Calculated properties

## amorphous carbon-doped silicon oxide (SiCOH) with a methyl/Si molar ratio of unity (represented by Si₂₂C₂₂O₃₃H₆₆), one Cl2 molecule, at the bottleneck in one periodic cell, closest contact 2.51 Å between Cl of the gas and H of the glass, opening centred 1.17 Å from the nearest atom of the undisturbed structure
r²SCAN+rVV10 results
remark: the glass is a bond-switching model; for the intact gas, which may also react with the glass; one of the path's saddles is unconfirmed, so the barrier may be too low; the top is approximate, as no saddle converged
jump length across the barrier: 4.9 Å
largest net host-atom displacement for the hop across the barrier: 3.3 Å
saddle-point energy of that single hop relative to its higher-energy endpoint (lower-precision settings): 0.25 eV
Em of that single hop from its lower-energy site (coarser settings): 0.77 eV

## amorphous GeSe2, one He atom, at one cell's bottleneck, in a ring of 10 Ge and 10 Se atoms, centred 2.5 Å from the nearest atom of the undisturbed glass, closest contact He to Se 2.70 Å
r²SCAN+rVV10 results
remark: a learned potential made the glass
jump length across the barrier: 6.6 Å
largest net host-atom displacement for the hop across the barrier: 0.1 Å
saddle-point energy of that single hop relative to its higher-energy endpoint (lower-precision settings): 0.22 eV
Em of that single hop from its lower-energy site (coarser settings): 0.23 eV